## alpha-quartz SiO2 in P3221, Ag on Si's site, net spin 0 μB at charge -1 and 1 μB at charge -2
DD-r2SCAN results
remark: a lower electronic state was found; such values missed their lab check
Franck–Condon shift d$_{FC}$ in charge state -1, from the geometry of charge state -2: 1.46 eV
Franck–Condon shift d$_{FC}$ in charge state -2, from the geometry of charge state -1: 1.80 eV

## Mo(110) with one threefold-site O atom per two top-layer Mo atoms (2×1 periodicity), C atom (in C6H14N; bonded to 3 H and C; one of 4 alike) of the adsorbed product of the step SiH3(NiPr2) → SiH3* + NiPr2*, coverage 0.89 per nm²
r2SCAN on r2SCAN+rVV10 geometries results
remark: the product may have lower forms
ground-state Bader charge of C: -0.05 e
final-state Bader charge of C, including the core-hole charge: -1.09 e
gain in QTAIM electron population of the adsorbate due to the core hole (exaggerates the charge transfer): 0.40
range of initial-state C 1s core-level shifts among like atoms (max − min): 0.14 eV

## the reaction HCOOH* → HCOO* + H* on Ru(10-15) precovered with 5.9 C2H5 per nm², 1.35 nm² cell
r2SCAN+rVV10//rev-vdW-DF2 results
remark: the same calculation in rev-vdW-DF2 missed its lab check on clean surfaces' barriers; the layer rearranges into a higher form than its reference, and a lower one may exist; the layer has a lower arrangement that the search missed; the search may have missed a lower arrangement of the layer
energy barrier for the surface reaction from the adsorbed initial state: 0.25 eV

## migration of the N atom deeper into ScSi at its Sc-terminated (010) surface, axes c < a < b, the most weakly bound atom of an adsorbed layer of 10.3 N atoms/nm² (6 per cell), with the others left on the surface, from its most stable site on the surface to that up to 2.15 Å deep
RPBE + harmonic transition-state theory on rescaled rev-vdW-DF2 geometries and vibrations results
remark: not checked against measurements
common logarithm of the first-order rate constant (s⁻¹) at 200 °C: -3.6
common logarithm of the first-order rate constant (s⁻¹) at 300 °C: -0.7
common logarithm of the first-order rate constant (s⁻¹) at 400 °C: 1.3

## bare Pd(111) surface, C atom (in C2H5Zn; bonded to 2 H, C and Zn) of the adsorbed product of the step ZnEt2 → ZnEt* + Et*, coverage 0.95 per nm²
r2SCAN ΔSCF on r2SCAN+rVV10 geometries results
remark: its lab check passed, but had no case like this; the product may have lower forms
C 1s core-level binding energy relative to E$_{F}$ (calibrated against one experimental peak): 282.86 eV

## amorphous In-Ga oxide (In:Ga = 3:1), In atom (bonded to 5 O; 3.62 Å from the defect) at interstitial H (charge +1; as a hydroxyl; nearest metals Ga at 2.4 Å, In at 2.6 Å, In at 2.7 Å, In at 2.8 Å and In at 3.1 Å)
DFT-r2SCAN results
remark: not checked against measurements; a learned potential made the glass; without the cell's charged background, about 0.2 eV higher per unit of positive charge; with the core hole its sign may differ
initial-state contribution to the In 1s binding energy shift from the average over In atoms in the defect-free film: -0.03 eV
initial-state contribution to the In 1s binding energy shift, referenced to the same atom with no defect present: -0.01 eV

## monoclinic (P21/c) HfO2 with Y on 6.25% of the cation sites and W on 3.12% of the cation sites, stress-free, one quasi-random Hf29Y2WO64 cell
r2SCAN+rVV10 results
ECN of Y: 6.7
average bond length of Y: 2.246 angstrom
ECN of Hf: 6.7
average bond length of Hf: 2.126 angstrom
ECN of W: 6.2
average bond length of W: 1.967 angstrom

## reaction Rh(CH2CHCH2)(CO)2* → Rh(CO)2* + CH2CHCH2* on Si-terminated MnP-type RhSi(011) (axes b < a < c) precovered with 3.8 N(CH3)2 per nm², 1.58 nm² cell
optB88-vdW//rev-vdW-DF2 results
remark: the same calculation in rev-vdW-DF2 missed its lab check on clean surfaces' barriers; the saddle is mainly another motion than the bond's breaking
energy barrier for the surface reaction from the adsorbed initial state: 0.59 eV
apparent activation energy relative to the gas-phase reactant: -1.56 eV
ΔE$_{a}$,app (covered − clean), with gas-phase reference states: 1.12 eV

## protonolysis reaction SiHI(CH$_{3}$)$_{2}$(g) + HI(g) → SiHI$_{2}$CH$_{3}$(g) + CH$_{4}$(g)
ωB97M-V//ωB97X-D3(BJ) results
remark: this method missed its lab check on activation energies
ΔH‡ (298 K, singlet path, vs. separated reactants): 155.5 kJ/mol

## In-Ga-Zn oxide (amorphous, 1:4:1 metal atomic ratio), Zn atom (neighbours O at 1.88, 2.03, 2.03 and 2.15 Å; nearest metal Ga at 2.82 Å; 2.36 Å from the defect) at an O vacancy (charge +2; the missing O was bonded to 1 Ga and 2 Zn; nearest metals Ga at 2.2 Å, Zn at 2.4 Å, Zn at 2.6 Å, Ga at 3.2 Å and Ga at 3.5 Å)
r2SCAN ΔSCF results
remark: not checked against measurements; a learned potential made the glass; includes a lasting rearrangement of the glass; without the cell's charged background, about 0.2 eV higher per unit of positive charge
core-electron binding energy shift ΔCEBE of Zn 2p from the Zn mean in the defect-free film: 1.03 eV

## adsorbate-free β-Ga$_{2}$O$_{3}$(010), C atom (in C4F5; bonded to 2 F and C, and to Ga of the surface) of reacted hexafluorobutadiene (split into F (on Ga) and C4F5 (on Ga and O)), coverage 0.73 per nm²
HSE06 ΔSCF on r2SCAN+rVV10 geometries results
remark: not checked against measurements; the surface is metastable, as it has a lower form; other products may be lower
BE(C 1s) − BE(C 1s, C bonded to 2 F and C in C$_{4}$F$_{6}$ gas): -2.27 eV

## zinc blende GaN with Zn on 12.5% of the cation sites and Sn on 12.5% of the cation sites, stress-free, one quasi-random Ga36Zn6Sn6N48 cell
DFT (LDA) results
remark: not checked against measurements
unit-cell edge length a: 4.521 angstrom

## SiO$_{2}$ film on the Si(110) substrate, Si atom (bonded to 1 O at 1.61 Å and 3 Si at 2.33 Å; bonded to the added O; 6.4 Å into the Si from the interface) at interstitial O (charge 0; 7.9 Å into the Si from the interface) in a stack
DFT-HSE06 results
remark: one small model of the interface
ground-state intrinsic atomic orbital (IAO) charge on the silicon atom: 0.57 e

## Si monovacancy near the interface between HfO$_{2}$ and Si(001), 0.3 Å into the Si from interface 2, the lower (001) face of Si against HfO2, at a site bonded to 2 O + 2 Si
DFT-r2SCAN results
remark: one site in one model; the defect moves or rebonds away from this site; includes a wider rearrangement of the stack; the same calculation in HSE06 missed its lab check
effective Hubbard correlation energy U of the defect at charge +1: -2.05 eV
effective Hubbard correlation energy U of the defect at charge 0: 2.11 eV

## (0001)-oriented β-Si$_{3}$N$_{4}$ with 6.0 NH$_{2}$ and 6.0 NH surface species per nm², band of the N-H stretch of weakly hydrogen-bonded NH bonded to Hf and Si (one mode per cell) at the reacting site after the step N-Hf(NH2)(NEtMe)2* + NH3 → N-Hf(NH2)2(NEtMe)* + HNEtMe (earlier: Hf(NEtMe)4 binds at N-H and loses NEtMe as HNEtMe, then NH3 replaces the grafted group's NEtMe with NH2, releasing HNEtMe), 1.5 nm² cell
DFT-PBEsol results
remark: the product may have lower forms
bond length averaged over the stretching bonds: 1.025 angstrom

## clean iridium (111) surface, ordered monolayer of the amine C10H6F17N (R-NH2 → RNH2*, R = 1H,1H,2H,2H-perfluorodecyl), 2.24 molecules per nm², 1 per cell
r2SCAN+rVV10 on rev-vdW-DF2 geometries results
remark: not checked against measurements
Φ$_{bare}$: 5.64 eV

## HfZrO4 in Pc, Sc on Hf's site next to Si on Hf's site, polar orthorhombic phase, Hf and Zr in alternate (001) planes, charge 0, spin 1/2, about C1 symmetry, nucleus: Si with 6 O at 1.76 to 1.88 Å, part of the defect, 1.76 Å from the atom with the most spin
PBEsol on HSE06 geometries results
remark: a lower, rearranged state exists
spin-up minus spin-down electron count in the atom's Voronoi cell: -0.009 electrons

## Cu(hfac)(cod) adsorbed on Al/Cu-terminated η2-CuAl(001) (axes b < c < a), cod: 1,5-cyclooctadiene, hfac: hexafluoroacetylacetonate
rev-vdW-DF2 results
remark: an adsorbed state has a lower form, perhaps behind a barrier; some starts fell apart, so it may be short-lived
zero-point energy change on adsorption (ΔZPE): -0.03 eV
net QTAIM charge on the adsorbate: -1.80 e
ΔΦ (after minus before adsorption) at one adsorbate per 1.48 nm²: -0.19 eV
wavenumber of the stiffest harmonic adsorbate mode: 3098 cm-1

## Mo3Si in Pm-3n, Zn migration by the vacancy mechanism, on Mo's site, paired with a vacancy of Mo
PBEsol on r2SCAN geometries results
remark: not checked against measurements; an upper bound; activation energies built on it missed their lab check
migration barrier in all three dimensions: 2.51 eV
highest saddle-point energy for solute jumps, relative to the most stable solute–vacancy pair: 1.10 eV

## hexagonal GeO$_{2}$, H–vacancy defect pair ($\mathrm{H_{i}}$–$\mathrm{Vac_{O}}$), charge +1, C1 symmetry
PBEsol at r2SCAN's lattice results
hydrogen–oxygen bond distance in the defect center: 1.022 angstrom
H···O distance from the defect H atom to the nearest acceptor it points toward: 1.756 angstrom

## a 4-atom In cluster on Rh(111), lowest heaped or upright form
DFT-PBEsol results
minimum In–In distance within the cluster: 3.02 angstrom
shortest distance to a surface Rh atom: 2.59 angstrom
Bader charge transfer from the cluster to the support (positive when the cluster loses electrons): 1.18 e
m$_{s}$ of the cluster (Hirshfeld, net): 0.0 μ_B
E$_{adh}$, frozen free-cluster reference (positive = bound): 8.89 eV

## AlSb (F-43m) with C on 6.25% of the Al sites (1.1×10²¹ cm⁻³), periodic array of neutral dopants, at the undoped r2SCAN+rVV10 lattice, no spin-orbit coupling
HSE06 on r2SCAN geometries results
remark: not checked against measurements
net magnetisation per impurity atom: 0.50 μ_B
local magnetic moment of C: 0.05 μ_B
spin moment on the atoms adjacent to C: 0.16 μ_B

## amorphous In-Ga-O with In:Ga = 1:1, O atom (bonded to 4 In; 2.73 Å from the defect) at an O vacancy with one H 2.5 Å away (charge -1; as H on metal; the missing O was bonded to 3 In; the metals nearest to the vacant site are In at 1.6 Å, In at 1.9 Å, In at 2.2 Å, Ga at 3.2 Å and In at 3.5 Å)
DFT-r2SCAN results
remark: such values missed their lab check; a learned potential made the glass; metals trap two of the electrons, and in HSE06 such forms are almost never as stable as charge +1
¹⁷O quadrupole coupling constant (C_Q): -2.86 MHz
EFG asymmetry parameter η: 0.48

## bare Au(111), ordered monolayer of the amine C8H19N (R-NH2 → RNH2*, R = octyl)
optB88-vdW on rev-vdW-DF2 geometries results
remark: not checked against measurements; without the herringbone reconstruction; a small difference, which magnifies errors; at one density or more, not every molecule is bonded to the surface
ΔE$_{rxn}$ per additional molecule for a coverage change from 3.92 to 4.58 nm⁻² (exothermic if negative): -0.8 eV
ΔE$_{rxn}$ per additional molecule for a coverage change from 4.58 to 5.49 nm⁻² (exothermic if negative): -2.1 eV